{"compound": "EuAg2Au3", "space_group": "P6/mmm", "method": "GGA-PBE", "remark": "doubtful: it includes the strain energy of another functional's geometry", "enthalpy of mixing ΔH_mix from the P6/mmm end members EuAu5 and EuAg5 [meV/atom]": -12.30}